Formula & Case & Theory & Remark & Shortest molybdenum-molybdenum bond from adsorbate to surface [Å] & d(C_ads–Mo_surf), shortest [Å] & d(O_ads–Mo_surf), shortest [Å] & Largest C-C bond length inside the adsorbate [Å] & d$_{max}$(C-O) within the adsorbate [Å] & d$_{max}$(Mo-O) within the adsorbate [Å] \\
\hline
MoO2(CH3C(O)CC(CH3)O)(acac) adsorbed on Mo(110) & acac: acetylacetonate & rev-vdW-DF2 & close to its periodic image, so may depend on the cell's size & 2.46 & 2.14 & 2.07 & 1.52 & 1.45 & 2.21 \\